Simulation summary

formula & space group & system & functional & result \\
\hline
mercury telluride (HgTe) & P6$_{3}$/mmc, no. 194 & - & HSE06 & electronic DOS in a window of about ±0.2 eV centered on the Fermi energy 0.458 states/eV per atom \\
calcium gallium oxide (Ca$_{6}$Ga$_{2}$O) & Fm$\bar{3}$m, no. 225 & - & HSE06 & volume per atom 26.2 Å3/atom \\
Bi2CN2O2 & P-3m1 & +2.4% biaxial strain in the (10-10) plane & PET-OMat-S (machine-learned potential) & E(ε) − E(0) 7.032 meV per atom; mean in-plane stress (negative in compression) 2.889 GPa \\
Mo-W compound Mo$_{4}$W$_{5}$ & C2/m, no. 12 & -2% isotropic strain within the (001) plane & r2SCAN & volume per atom 15.5 Å3/atom \\
SO$_{2}$ & Aea2, no. 41 & - & RPA@r2SCAN & E$_{form}$ -1.11 eV atom⁻¹ \\
AlScGe$_{2}$O$_{7}$ & C2, no. 5 & - & PBEsol & transverse acoustic velocity v$_{T}$ in polycrystalline form 3.286 km/s; Debye temperature derived from elastic moduli 490.4 K \\
In$_{2}$AlAsSb$_{2}$ & F222, no. 22 & under uniaxial strain of +3% in the [001] direction & r2SCAN & d$_{max}$ from In to its first coordination shell 3.195 Å; mean ε$_{trans}$ -0.664 % \\
SrB$_{2}$PbS$_{6}$ & R$\bar{3}$, no. 148 & - & MACE-MPA-0 (machine-learned potential) & minimum optical phonon frequency ω$_{min}$ at the Γ point (imaginary modes negative) -30.11 1/cm \\